{"compound": "Ag1 Ba2 Si2 Y1", "space_group": "No. 115", "method": "r2SCAN+rVV10", "density [g/cm³]": 5.06, "cohesive energy [eV/atom]": 4.13, "states at Fermi level [per eV per atom]": 0.053}
{"compound": "Te2 Ti1", "space_group": "No. 186", "expt.": "Te2 Ti1 (hexagonal, P-3m1): density 6.34 g/cm³", "method": "r2SCAN+D4", "density [g/cm³]": 5.93, "energy above competing phases [meV/atom]": 5, "states at Fermi level [per eV per atom]": 0.43}
{"compound": "Cs1 Rh2 S2", "space_group": "No. 139", "method": "PBE", "density [g/cm³]": 5.77, "cohesive energy [eV/atom]": 4.17, "states at Fermi level [per eV per atom]": 1.12}
{"compound": "Hg3 Te2", "space_group": "No. 164", "method": "r2SCAN", "density [g/cm³]": 7.71, "cohesive energy [eV/atom]": 1.18, "states at Fermi level [per eV per atom]": 0.015}
{"compound": "Ag1 Bi1 Cl2 S1", "space_group": "No. 63", "method": "vdW-DF3-opt2", "density [g/cm³]": 5.85, "energy above competing phases [meV/atom]": -33}
{"compound": "Cl1 H1 Sr1", "space_group": "No. 129", "expt.": "density 3.48 g/cm³ (PbClF type, 298 K)", "method": "r2SCAN", "density [g/cm³]": 3.51, "energy above competing phases [meV/atom]": -49, "cohesive energy [eV/atom]": 3.63}
{"compound": "Pd3 Tl1", "space_group": "No. 166", "method": "r2SCAN", "density [g/cm³]": 13.12, "energy above competing phases [meV/atom]": 22, "cohesive energy [eV/atom]": 3.82, "states at Fermi level [per eV per atom]": 0.63}
{"compound": "Ac1 Gd1 La2 O6", "space_group": "No. 6", "method": "r2SCAN", "density [g/cm³]": 7.69, "energy above competing phases [meV/atom]": 24, "cohesive energy [eV/atom]": 6.89}
{"compound": "Mg1 Tl1", "space_group": "No. 166", "system": "no spin", "method": "r2SCAN", "density [g/cm³]": 7.50, "cohesive energy [eV/atom]": 1.89, "states at Fermi level [per eV per atom]": 0.421}
{"compound": "La1 N2 Ni2 Sr1", "space_group": "No. 31", "method": "r2SCAN", "density [g/cm³]": 6.03, "energy above competing phases [meV/atom]": 38, "cohesive energy [eV/atom]": 4.89, "states at Fermi level [per eV per atom]": 0.33}
{"compound": "Au1 Rh5 Zn4", "space_group": "No. 123", "method": "r2SCAN", "density [g/cm³]": 11.69, "energy above competing phases [meV/atom]": 69, "cohesive energy [eV/atom]": 3.91, "states at Fermi level [per eV per atom]": 0.89}
{"compound": "Li2PbZnO4", "space_group": "I-4", "method": "r2SCAN+rVV10", "density [g/cm³]": 6.01, "cohesive energy [eV/atom]": 4.02}
{"compound": "As5 Cs1 Pa2 Th2", "space_group": "No. 166", "method": "PBE", "density [g/cm³]": 8.16, "energy above competing phases [meV/atom]": 52, "cohesive energy [eV/atom]": 5.24, "states at Fermi level [per eV per atom]": 0.90}
{"compound": "antifluorite K2SnCl6", "expt.": "density 2.71 g/cm³ (cubic)", "method": "r2SCAN+rVV10", "density [g/cm³]": 2.82, "energy above competing phases [meV/atom]": 6, "cohesive energy [eV/atom]": 3.25}
{"compound": "Al1 Ba2 O7 Sc1 Si1", "space_group": "No. 11", "method": "r2SCAN", "density [g/cm³]": 4.63, "cohesive energy [eV/atom]": 6.38}
{"compound": "Ge2 Rh2 Th1", "space_group": "No. 139", "method": "r2SCAN", "density [g/cm³]": 10.68, "energy above competing phases [meV/atom]": 22, "cohesive energy [eV/atom]": 5.82, "states at Fermi level [per eV per atom]": 0.66}